First-principles data

With B3LYP-D4/C-PCM, we obtain for the first transition state in the aqueous cleavage of the Si-Si bond of SiH-Si at a corner of a ten-atom cage cut from silicon and capped with H, as on a (111) face (a cluster model of silicon) by water (helped by NH3) (3 further explicit waters, etchant at 1 mol/L, direct path with no adduct; at this point: Si-O forms, Si-Si breaks and H transfer) an interatomic distance r(Si-Si) for the bond to the departing group of 2.524 Å, a magnitude of the unstable-mode frequency of 839 cm-1, a bond-forming Si–O distance of 1.968 Å and a ∠(forming bond, bond to LG) of 172 deg.